r2SCAN with HSE06 band edges predicts that a Ru(i) center in tetragonal F2Mg (remark: a lower state may be missing; less sure for a partly filled d or f shell; an unsure finite-size correction; the host's gap may be too narrow) has a (3+/2+) charge transition level above the VBM of 2.90 eV, a (3+/2+) charge transition level below the CBM of 6.56 eV, a (2+/+) charge transition level above the VBM of 5.02 eV and a (2+/+) charge transition level below the CBM of 4.45 eV.
HISS predicts that F on O's site next to a vacancy of Zn in wurtzite ZnO in P63mc (net spin 2 μB at charge +1 and 1 μB at charge 0) (remark: this method missed its lab check) has a (+/0) charge transition level above the VBM of 0.90 eV and a (+/0) charge transition level below the CBM of 2.56 eV.